Relaxed structures from a DFT study of these cases:
- an O vacancy with added Cl near the interface of orthorhombic HfO2(100) on amorphous SiO2
- an O vacancy near the interface of orthorhombic HfO2(100) on amorphous SiO2

They can include metastable forms and reference structures, such as a clean host or a free molecule. Learned potentials proposed many of the starting structures, and made any amorphous part.

A periodic cell (ClHf50O173Si37, charge +1), relaxed in HSE06:
261
Lattice="11.2608 0 0 0.0512 11.2991 0 0 0 25.829" pbc="T T T"
O 9.636 7.981 0.01
O 11.159 10.232 0.038
O 6.706 1.086 0.148
O 2.866 6.016 0.168
O 4.931 7.648 0.223
O 9.264 1.921 0.311
O 0.327 6.768 0.331
O 7.23 8.852 0.27
O 4.856 4.151 0.434
O 2.44 10.921 0.391
Hf 2.394 1.842 0.941
Hf 9.068 4.125 0.95
Hf 1.079 4.958 0.934
Hf 3.537 9.286 1.067
Hf 11.24 8.581 1.186
Hf 4.609 5.88 1.289
Hf 6.793 10.692 1.253
Hf 10.417 0.614 1.43
Hf 5.874 2.798 1.354
Hf 8.186 7.386 1.4
O 4.212 1.614 1.797
O 8.745 10.713 1.757
O 10.857 3.714 1.851
O 6.543 6.194 1.884
O 1.841 8.441 1.9
O 7.661 3.336 2.425
O 2.007 3.403 2.435
O 5.308 10.071 2.411
O 0.931 1.103 2.455
O 8.846 5.6 2.579
O 4.141 7.894 2.646
O 9.875 7.916 2.554
O 6.456 1.029 2.718
O 3.212 5.581 2.671
O 10.986 10.198 2.672
O 5.283 4 3.044
O 0.714 6.134 2.956
O 7.466 8.639 2.996
O 3.008 10.697 3.044
O 9.76 1.629 3.117
Hf 4.584 0.525 3.594
Hf 0.252 2.847 3.601
Hf 7.018 5.104 3.636
Hf 2.401 7.307 3.602
Hf 9.22 9.671 3.698
Hf 7.911 1.817 4.007
Hf 3.408 4.066 4.008
Hf 10.255 6.288 4.006
Hf 5.618 8.568 3.959
Hf 1.251 10.842 3.975
O 3.476 1.971 4.479
O 10.293 4.231 4.525
O 5.792 6.512 4.49
O 1.24 8.758 4.516
O 8.043 11.065 4.527
O 0.504 1.295 5.028
O 9.516 8.085 5.046
O 5.028 10.332 5.038
O 7.263 3.565 5.056
O 2.725 5.816 5.121
O 1.66 3.546 5.218
O 8.42 5.814 5.2
O 10.654 10.349 5.24
O 6.132 1.311 5.299
O 3.914 8.066 5.254
O 4.634 4.261 5.729
O 0.153 6.518 5.735
O 6.899 8.808 5.689
O 2.434 11.051 5.74
O 9.117 2.031 5.757
Hf 0.052 8.606 6.244
Hf 2.291 1.801 6.261
Hf 9.056 4.078 6.265
Hf 4.537 6.331 6.26
Hf 6.792 10.869 6.252
Hf 10.324 0.639 6.578
Hf 5.819 2.88 6.644
Hf 1.345 5.122 6.642
Hf 8.058 7.401 6.568
Hf 3.624 9.649 6.612
O 6.374 6.213 7.116
O 8.62 10.81 7.133
O 4.095 1.744 7.211
O 10.882 3.968 7.173
O 1.891 8.541 7.154
O 0.823 1.144 7.6
O 9.829 7.939 7.626
O 7.592 3.435 7.702
O 3.126 5.662 7.697
O 5.382 10.225 7.694
O 8.718 5.664 7.811
O 10.983 10.178 7.781
O 6.479 1.171 7.928
O 1.974 3.392 7.923
O 4.244 7.962 7.858
O 0.752 6.253 8.346
O 7.462 8.534 8.324
O 9.738 1.727 8.422
O 5.224 3.953 8.422
O 3.059 10.787 8.387
Hf 9.125 9.724 8.785
Hf 4.716 0.653 8.944
Hf 0.175 2.875 8.916
Hf 6.894 5.213 8.889
Hf 2.477 7.415 8.855
Hf 10.146 6.366 9.142
Hf 1.208 10.801 9.114
Hf 7.888 1.936 9.289
Hf 3.403 4.047 9.337
Hf 5.647 8.691 9.305
O 5.66 6.605 9.695
O 1.176 8.746 9.679
O 10.254 4.314 9.799
O 8.138 11.204 9.881
O 3.509 1.964 9.996
O 0.626 1.23 10.124
O 9.493 8.15 10.193
O 2.711 5.841 10.263
O 10.582 10.395 10.262
O 7.279 3.708 10.378
O 8.363 5.949 10.374
O 5.048 10.464 10.363
O 3.875 8.221 10.535
O 6.148 1.475 10.556
O 1.599 3.542 10.62
O 4.643 4.314 11.029
O 11.187 6.513 10.993
O 6.947 8.932 10.967
O 9.092 2.192 11.123
O 2.223 10.82 11.09
Hf 11.144 8.692 11.271
Hf 4.43 6.403 11.442
Hf 2.175 1.547 11.497
Hf 9.01 4.262 11.47
Hf 10.006 0.466 11.648
Hf 6.8 10.964 11.601
Hf 1.222 5.249 11.839
Hf 8.155 7.508 11.84
Hf 5.91 3.051 12.029
O 6.352 6.314 12.154
Hf 3.613 9.746 12.233
Cl 1.853 7.945 12.397
O 10.832 3.945 12.486
O 8.515 11.039 12.534
O 0.294 1.45 12.633
O 3.582 0.722 12.833
O 10.994 10.219 12.819
O 3.084 5.637 12.869
O 9.853 8.134 12.854
O 6.179 1.27 13.048
O 8.761 5.768 12.96
O 4.625 7.726 13.143
O 5.382 10.325 13.141
O 1.925 3.162 13.25
O 7.458 3.779 13.179
Si 0.292 2.853 13.423
O 4.515 3.226 13.516
Si 6.08 7.169 13.581
O 7.29 8.184 13.563
Si 4.935 0.511 13.764
O 0.863 5.688 13.812
Si 10.367 9.225 13.974
Si 7.804 5.111 14.122
O 2.817 9.772 14.095
Si 3.184 3.4 14.369
Si 2.343 5.985 14.355
O 6.449 5.931 14.6
O 0.397 8.699 14.77
O 11.002 2.666 14.874
Si 1.98 8.862 15.13
O 9.255 9.581 15.088
O 2.951 4.755 15.208
O 2.583 7.342 15.181
O 4.87 0.68 15.374
O 2.88 2.217 15.433
O 8.697 4.958 15.448
O 0.411 0.279 15.957
Si 11.037 1.734 16.2
Si 4.139 1.787 16.35
O 9.522 7.325 16.386
O 5.028 3.15 16.495
O 9.487 1.522 16.596
Si 9.249 8.915 16.589
O 1.9 9.507 16.626
Si 9.407 5.746 16.688
O 10.797 4.986 17.02
Si 0.653 10.424 17.106
O 7.469 3.065 17.239
O 0.558 2.601 17.312
O 10.516 9.607 17.345
O 7.834 9.137 17.398
Si 6.022 3.589 17.697
O 3.721 1.345 17.85
Si 8.651 2.159 17.822
Si 11.047 3.79 18.1
O 6.09 5.162 18.095
O 8.622 5.562 18.068
O 0.999 11.225 18.469
O 7.99 0.972 18.677
O 9.684 3.091 18.659
Si 7.101 8.904 18.862
O 5.553 2.767 19
Si 7.328 5.801 18.966
O 5.486 9.053 19.153
Si 4.272 1.843 19.315
O 0.656 4.303 19.328
O 7.317 7.369 19.258
O 1.271 6.873 19.665
Si 8.451 0.087 19.943
O 7.825 9.928 19.881
Si 0.365 10.909 19.924
O 10.085 11.284 19.929
O 4.75 0.551 20.125
O 0.531 9.331 20.082
O 3.296 2.65 20.343
O 7.451 5.055 20.384
Si 1.157 5.412 20.354
O 3.086 8.7 20.354
Si 1.555 8.203 20.547
Si 4.692 8.771 20.564
O 2.627 5.077 20.894
O 1.006 0.433 21.111
O 5.077 4.338 21.184
O 8.046 0.868 21.273
O 5.187 7.423 21.319
Si 3.565 3.887 21.393
O 0.184 5.502 21.65
Si 4.705 0.172 21.7
Si 6.579 4.607 21.663
O 5.05 9.899 21.673
O 1.106 7.905 22.079
O 7.231 3.25 22.223
O 3.279 0.452 22.347
Si 7.266 1.658 22.406
Si 1.704 0.655 22.533
O 5.783 1.037 22.531
O 6.488 5.757 22.804
Si 0.458 6.603 22.81
Si 5.459 7.01 22.862
O 3.366 3.653 22.991
O 1.389 2.124 23.135
O 4.082 6.687 23.632
O 10.359 6.764 23.663
O 6.166 8.206 23.726
O 1.252 10.88 23.651
O 8.104 1.42 23.775
O 1.607 6.194 23.856
Si 2.508 2.843 24.102
Si 2.819 6.945 24.64
O 3.309 1.743 24.952
Si 10.138 6.437 25.248
O 2.647 8.47 25.15
Si 5.864 8.676 25.221
Si 1.143 11.07 25.231
Si 7.902 1.931 25.262
O 1.866 3.573 25.467
O 10.625 4.788 25.504
O 7.405 3.426 25.625
O 5.192 10.098 25.616
O 0.581 1.234 25.759
O 8.595 5.894 25.806

A periodic cell (ClHf50O173Si37, net moment 1 μB), relaxed in HSE06:
261
Lattice="11.2608 0 0 0.0512 11.2991 0 0 0 25.829" pbc="T T T"
O 9.637 7.985 0.004
O 11.157 10.234 0.029
O 6.705 1.089 0.149
O 2.87 6.019 0.166
O 4.935 7.647 0.222
O 9.264 1.929 0.305
O 0.332 6.778 0.324
O 7.231 8.86 0.261
O 4.858 4.159 0.424
O 2.436 10.927 0.386
Hf 2.387 1.848 0.947
Hf 9.065 4.133 0.953
Hf 1.08 4.97 0.951
Hf 3.536 9.299 1.081
Hf 11.239 8.588 1.187
Hf 4.609 5.881 1.299
Hf 6.793 10.695 1.26
Hf 10.414 0.622 1.432
Hf 5.868 2.805 1.357
Hf 8.183 7.394 1.397
O 8.744 10.725 1.748
O 4.207 1.622 1.79
O 10.855 3.718 1.848
O 6.545 6.202 1.88
O 1.841 8.444 1.892
O 0.929 1.108 2.448
O 7.655 3.34 2.423
O 2 3.408 2.432
O 5.298 10.073 2.404
O 9.87 7.922 2.547
O 8.844 5.606 2.569
O 4.136 7.894 2.644
O 6.448 1.033 2.719
O 3.195 5.583 2.665
O 10.983 10.204 2.664
O 0.706 6.139 2.943
O 5.274 4.021 3.029
O 7.459 8.657 2.979
O 3.004 10.7 3.028
O 9.756 1.636 3.111
Hf 4.579 0.53 3.6
Hf 0.244 2.855 3.609
Hf 7.017 5.111 3.639
Hf 2.397 7.311 3.608
Hf 9.221 9.676 3.703
Hf 7.907 1.822 4.017
Hf 3.4 4.074 4.016
Hf 10.248 6.295 4.01
Hf 5.615 8.576 3.962
Hf 1.247 10.848 3.975
O 3.474 1.982 4.467
O 10.286 4.239 4.518
O 5.792 6.521 4.483
O 1.233 8.764 4.502
O 8.044 11.072 4.523
O 0.5 1.298 5.018
O 9.508 8.088 5.033
O 5.025 10.34 5.03
O 7.257 3.572 5.053
O 2.717 5.824 5.118
O 1.656 3.551 5.217
O 8.413 5.821 5.187
O 3.914 8.071 5.247
O 10.653 10.353 5.229
O 6.135 1.315 5.301
O 4.635 4.27 5.716
O 0.146 6.523 5.723
O 6.892 8.819 5.673
O 2.439 11.061 5.719
O 9.116 2.039 5.752
Hf 0.051 8.61 6.247
Hf 2.283 1.808 6.266
Hf 9.048 4.093 6.279
Hf 4.527 6.337 6.266
Hf 6.796 10.873 6.268
Hf 10.316 0.64 6.586
Hf 8.033 7.403 6.571
Hf 3.622 9.657 6.614
Hf 5.817 2.889 6.651
Hf 1.333 5.133 6.661
O 6.357 6.21 7.114
O 1.897 8.538 7.127
O 8.625 10.809 7.134
O 4.093 1.764 7.195
O 10.877 3.973 7.163
O 0.814 1.158 7.587
O 9.794 7.959 7.599
O 7.593 3.436 7.704
O 3.132 5.652 7.691
O 5.375 10.234 7.684
O 8.704 5.683 7.793
O 11.012 10.174 7.759
O 6.476 1.175 7.923
O 1.963 3.401 7.926
O 4.239 7.969 7.862
O 0.75 6.282 8.33
O 7.43 8.538 8.311
O 9.732 1.725 8.413
O 5.222 3.951 8.421
O 3.057 10.825 8.35
Hf 9.162 9.685 8.786
Hf 4.71 0.663 8.939
Hf 0.161 2.882 8.921
Hf 6.901 5.212 8.898
Hf 2.472 7.419 8.855
Hf 1.22 10.809 9.122
Hf 10.121 6.43 9.171
Hf 7.889 1.914 9.303
Hf 3.401 4.056 9.338
Hf 5.647 8.688 9.323
O 5.652 6.594 9.704
O 1.327 8.815 9.7
O 10.254 4.311 9.798
O 8.13 11.183 9.883
O 3.502 1.979 9.981
O 0.617 1.238 10.121
O 10.586 10.377 10.226
O 2.698 5.85 10.267
O 9.266 8.17 10.266
O 5.02 10.478 10.345
O 7.267 3.691 10.379
O 8.34 5.923 10.38
O 6.138 1.47 10.558
O 1.595 3.551 10.624
O 3.897 8.22 10.577
O 4.628 4.307 11.034
O 11.144 6.483 11.005
O 6.845 8.919 11.031
O 9.094 2.179 11.117
O 2.252 10.864 11.08
Hf 11.096 8.595 11.166
Hf 2.171 1.569 11.494
Hf 9.012 4.249 11.456
Hf 4.422 6.401 11.462
Hf 10.003 0.426 11.639
Hf 6.783 10.951 11.601
Hf 1.21 5.247 11.845
Hf 8.12 7.497 11.879
Hf 5.905 3.047 12.031
O 6.33 6.279 12.19
Hf 3.589 9.743 12.201
Cl 1.81 7.958 12.396
O 10.824 3.946 12.491
O 8.489 11.041 12.532
O 0.291 1.455 12.622
O 3.56 0.764 12.848
O 10.971 10.246 12.803
O 3.058 5.633 12.87
O 9.831 8.132 12.854
O 8.755 5.75 12.965
O 6.159 1.268 13.054
O 5.343 10.327 13.133
O 7.458 3.753 13.188
O 4.601 7.68 13.193
O 1.914 3.175 13.255
Si 0.283 2.848 13.416
O 4.516 3.253 13.529
Si 6.057 7.133 13.621
O 7.253 8.162 13.621
Si 4.908 0.512 13.759
O 0.843 5.692 13.821
Si 10.365 9.234 13.935
Si 7.803 5.086 14.123
O 2.811 9.782 14.082
Si 3.176 3.421 14.366
Si 2.324 5.998 14.354
O 6.447 5.888 14.63
O 0.385 8.725 14.766
O 10.995 2.669 14.872
Si 1.97 8.875 15.11
O 9.258 9.59 15.071
O 2.939 4.772 15.213
O 2.561 7.351 15.186
O 4.853 0.682 15.376
O 2.871 2.24 15.438
O 8.709 4.943 15.448
O 0.41 0.288 15.955
Si 11.036 1.742 16.195
Si 4.13 1.796 16.342
O 9.519 7.328 16.379
O 5.029 3.153 16.496
O 9.488 1.529 16.605
Si 9.25 8.923 16.561
O 1.899 9.515 16.616
Si 9.409 5.75 16.676
O 10.802 5 17.027
Si 0.648 10.425 17.093
O 7.469 3.074 17.248
O 0.556 2.609 17.312
O 10.51 9.613 17.338
O 7.835 9.143 17.384
Si 6.019 3.596 17.695
O 3.713 1.361 17.848
Si 8.655 2.17 17.826
Si 11.05 3.8 18.098
O 6.085 5.169 18.093
O 8.621 5.567 18.059
O 0.994 11.225 18.462
O 7.992 0.986 18.687
O 9.687 3.103 18.664
Si 7.106 8.91 18.846
O 5.549 2.778 19.002
Si 7.329 5.808 18.956
O 5.49 9.059 19.147
O 7.318 7.376 19.249
Si 4.267 1.854 19.31
O 0.662 4.309 19.328
O 1.278 6.88 19.664
Si 8.453 0.091 19.944
O 7.828 9.932 19.87
Si 0.368 10.915 19.918
O 10.086 11.287 19.934
O 4.744 0.559 20.118
O 0.536 9.337 20.084
O 3.295 2.658 20.346
O 7.45 5.064 20.376
Si 1.162 5.42 20.352
O 3.092 8.707 20.354
Si 1.561 8.21 20.547
Si 4.699 8.779 20.56
O 2.633 5.085 20.893
O 1.009 0.441 21.104
O 5.079 4.342 21.19
O 8.045 0.861 21.28
O 5.194 7.433 21.317
Si 3.566 3.893 21.398
O 0.19 5.51 21.648
Si 4.703 0.182 21.693
Si 6.583 4.614 21.658
O 5.059 9.91 21.665
O 1.109 7.911 22.077
O 7.24 3.256 22.209
O 3.277 0.454 22.342
Si 7.266 1.664 22.405
Si 1.702 0.664 22.53
O 5.777 1.055 22.521
O 6.496 5.766 22.798
Si 0.464 6.609 22.812
Si 5.462 7.017 22.862
O 3.363 3.66 22.994
O 1.388 2.135 23.128
O 4.085 6.686 23.627
O 1.249 10.889 23.645
O 10.364 6.767 23.66
O 6.163 8.214 23.725
O 8.097 1.428 23.775
O 1.617 6.201 23.851
Si 2.502 2.85 24.108
Si 2.826 6.951 24.644
O 3.3 1.745 24.948
O 2.656 8.477 25.143
Si 10.141 6.442 25.249
Si 5.859 8.68 25.224
Si 1.14 11.076 25.229
Si 7.898 1.937 25.265
O 1.863 3.581 25.47
O 10.627 4.797 25.508
O 7.402 3.432 25.622
O 5.188 10.102 25.615
O 0.576 1.24 25.752
O 8.594 5.9 25.798

A periodic cell (ClHf50O173Si37, charge -1), relaxed in HSE06:
261
Lattice="11.2608 0 0 0.0512 11.2991 0 0 0 25.829" pbc="T T T"
O 11.139 10.213 0.016
O 6.688 1.069 0.132
O 2.856 6.004 0.158
O 4.914 7.634 0.233
O 7.211 8.849 0.248
O 9.249 1.909 0.287
O 0.314 6.764 0.315
O 4.852 4.151 0.397
O 2.417 10.911 0.384
Hf 2.365 1.829 0.946
Hf 9.046 4.118 0.943
Hf 1.067 4.956 0.952
Hf 3.517 9.294 1.106
Hf 11.215 8.572 1.183
Hf 5.85 2.789 1.336
Hf 4.59 5.857 1.298
Hf 6.77 10.679 1.258
Hf 10.394 0.604 1.421
Hf 8.161 7.382 1.388
O 8.723 10.709 1.725
O 4.189 1.613 1.776
O 10.837 3.696 1.825
O 6.524 6.194 1.868
O 1.818 8.424 1.875
O 0.909 1.087 2.432
O 7.631 3.327 2.402
O 1.977 3.386 2.41
O 5.274 10.052 2.399
O 9.841 7.91 2.533
O 3.153 5.559 2.635
O 8.823 5.593 2.55
O 6.422 1.02 2.696
O 4.1 7.88 2.666
O 10.955 10.191 2.651
O 0.677 6.125 2.924
O 5.253 4.026 2.994
O 7.427 8.648 2.96
O 2.981 10.68 3.004
O 9.731 1.618 3.091
Hf 4.565 0.508 3.598
Hf 0.219 2.828 3.596
Hf 6.998 5.114 3.633
Hf 2.357 7.291 3.608
Hf 9.186 9.67 3.689
Hf 7.879 1.81 4.005
Hf 3.395 4.053 3.992
Hf 10.222 6.286 4.004
Hf 5.589 8.56 3.98
Hf 1.227 10.824 3.971
O 3.462 1.959 4.44
O 10.268 4.231 4.484
O 5.77 6.512 4.478
O 1.188 8.744 4.475
O 8.001 11.061 4.489
O 0.475 1.275 4.998
O 7.234 3.571 5.035
O 9.473 8.081 5.005
O 4.984 10.327 5.03
O 2.698 5.795 5.078
O 1.652 3.496 5.164
O 8.387 5.819 5.165
O 10.614 10.353 5.217
O 6.115 1.315 5.275
O 3.894 8.05 5.295
O 9.07 2.022 5.728
O 4.62 4.271 5.694
O 0.117 6.503 5.715
O 6.873 8.823 5.655
O 2.408 11.021 5.705
Hf 11.225 8.624 6.235
Hf 2.287 1.765 6.264
Hf 9.018 4.089 6.266
Hf 4.487 6.321 6.299
Hf 6.757 10.875 6.262
Hf 10.286 0.649 6.583
Hf 5.814 2.898 6.648
Hf 1.309 5.037 6.564
Hf 8.006 7.41 6.576
Hf 3.585 9.627 6.673
O 4.113 1.77 7.138
O 10.858 3.846 7.055
O 6.319 6.252 7.129
O 1.785 8.501 7.104
O 8.6 10.794 7.089
O 0.793 1.157 7.561
O 9.755 7.969 7.56
O 7.585 3.449 7.702
O 3.068 5.645 7.651
O 5.343 10.237 7.666
O 8.688 5.687 7.757
O 10.973 10.191 7.798
O 6.476 1.196 7.908
O 1.989 3.366 7.879
O 4.101 8.005 7.982
O 0.681 5.922 8.298
O 7.394 8.561 8.304
O 3.026 10.928 8.301
O 9.723 1.702 8.393
O 5.21 3.995 8.397
Hf 2.102 7.323 8.784
Hf 9.084 9.729 8.795
Hf 4.707 0.705 8.917
Hf 0.162 2.903 8.871
Hf 6.898 5.244 8.916
Hf 1.209 10.9 9.132
Hf 10.148 6.4 9.156
Hf 7.91 1.95 9.319
Hf 3.394 4.139 9.336
Hf 5.584 8.679 9.357
O 10.185 4.253 9.722
O 5.646 6.606 9.735
O 1.618 9.007 9.794
O 8.085 11.209 9.812
O 3.513 2.05 9.924
O 0.62 1.315 10.107
O 9.354 8.164 10.153
O 2.717 5.955 10.291
O 10.622 10.358 10.3
O 5.025 10.529 10.295
O 7.287 3.733 10.387
O 8.346 5.961 10.37
O 6.143 1.521 10.555
O 1.607 3.634 10.595
O 4.122 8.317 10.91
Hf 11.244 8.467 10.899
O 4.631 4.317 11.042
O 6.934 8.963 10.988
O 9.109 2.186 11.13
O 11.003 6.318 11.111
O 2.269 11.012 11.098
Hf 9.071 4.294 11.446
Hf 2.216 1.688 11.477
Hf 4.471 6.435 11.57
Hf 6.777 10.975 11.564
Hf 10.072 0.438 11.72
Hf 1.22 5.271 11.896
Hf 8.201 7.566 11.859
Hf 5.965 3.098 12.031
O 6.409 6.288 12.21
Hf 3.536 9.844 12.195
Cl 1.764 7.988 12.429
O 10.851 3.973 12.52
O 8.472 11.057 12.462
O 0.393 1.563 12.572
O 9.924 8.381 12.695
O 3.588 0.881 12.859
O 3.05 5.674 12.894
O 8.86 5.826 12.97
O 6.193 1.313 13.056
O 5.319 10.373 13.101
O 7.584 3.784 13.168
O 10.905 10.659 13.212
O 1.978 3.269 13.255
Si 0.354 2.902 13.431
O 4.667 7.506 13.444
O 4.603 3.346 13.561
O 7.331 8.171 13.602
Si 4.933 0.565 13.744
Si 6.177 7.089 13.682
O 0.865 5.692 13.892
Si 10.364 9.354 13.944
Si 7.967 5.092 14.124
O 2.791 9.805 14.091
Si 3.247 3.495 14.37
Si 2.349 6.037 14.393
O 6.644 5.876 14.69
O 0.36 8.743 14.769
O 11.078 2.686 14.885
Si 1.941 8.902 15.118
O 9.21 9.523 15.091
O 3.012 4.829 15.245
O 2.534 7.389 15.232
O 4.875 0.708 15.368
O 2.909 2.296 15.42
O 8.886 4.897 15.442
O 0.435 0.295 15.978
Si 11.075 1.75 16.193
Si 4.148 1.819 16.33
O 9.571 7.303 16.443
O 5.057 3.164 16.515
O 9.516 1.563 16.578
Si 9.257 8.891 16.576
O 1.887 9.523 16.637
Si 9.481 5.723 16.709
O 10.871 5.005 17.126
Si 0.638 10.429 17.107
O 0.591 2.591 17.336
O 7.496 3.073 17.271
O 7.838 9.096 17.404
O 10.495 9.628 17.352
Si 6.044 3.586 17.718
O 3.715 1.376 17.833
Si 8.686 2.159 17.819
Si 11.091 3.763 18.146
O 6.098 5.152 18.14
O 8.629 5.525 18.056
O 0.974 11.23 18.481
O 8.037 0.945 18.649
O 9.715 3.069 18.688
Si 7.112 8.873 18.858
O 5.575 2.743 19.014
Si 7.36 5.784 18.977
O 5.491 8.999 19.142
Si 4.27 1.842 19.3
O 7.359 7.349 19.289
O 0.701 4.229 19.395
O 1.272 6.834 19.669
Si 8.448 0.071 19.936
O 7.798 9.924 19.879
Si 0.361 10.886 19.929
O 10.076 11.23 19.988
O 4.716 0.528 20.098
O 0.547 9.305 20.061
O 3.313 2.655 20.345
O 3.091 8.662 20.349
O 7.485 5.04 20.402
Si 1.175 5.383 20.382
Si 1.557 8.173 20.537
Si 4.697 8.739 20.554
O 2.65 5.082 20.929
O 1.008 0.412 21.111
O 8.024 0.88 21.243
O 5.096 4.335 21.19
O 5.192 7.402 21.322
Si 3.586 3.88 21.408
O 5.054 9.884 21.646
Si 4.692 0.156 21.674
Si 6.596 4.604 21.674
O 0.189 5.481 21.664
O 1.093 7.893 22.067
O 7.233 3.244 22.24
O 3.275 0.424 22.339
Si 7.254 1.648 22.397
Si 1.702 0.644 22.533
O 5.766 1.034 22.496
O 6.5 5.757 22.812
Si 0.453 6.595 22.816
Si 5.453 6.998 22.872
O 3.384 3.631 23
O 1.394 2.122 23.115
O 4.076 6.662 23.628
O 1.241 10.871 23.642
O 10.349 6.757 23.654
O 6.137 8.207 23.728
O 8.083 1.386 23.763
O 1.608 6.195 23.849
Si 2.503 2.832 24.109
Si 2.817 6.944 24.646
O 3.291 1.72 24.945
O 2.65 8.47 25.134
Si 10.123 6.428 25.244
Si 5.831 8.669 25.229
Si 1.125 11.057 25.227
Si 7.884 1.913 25.251
O 1.855 3.565 25.46
O 10.611 4.784 25.496
O 7.39 3.41 25.596
O 5.163 10.091 25.618
O 0.558 1.222 25.736
O 8.575 5.885 25.785
O 9.617 7.971 25.821
